Computed values

compound; system; theory; remark; Hf 4f7/2 BE (vs. E_vac of the adsorbate-free surface, one-point calibration to experiment) [eV]
F-terminated monoclinic HfO₂(001) (7.6 bridging F/nm²); "surface Hf atom (bonded to 5 O and 2 F, and to F of the adsorbate; 1.4 Å below the adsorbate-free surface's top heavy atom) beside intact adsorbed BF3, adsorption density 0.95 nm⁻²"; PBEsol ΔSCF on r2SCAN+rVV10 geometries; "its lab check passed, but had no case like this; one of several forms of this termination; the surface is metastable, as it has a lower form; its calibration, in a metal, may not carry over; less sure for a transition metal in a compound"; 22.83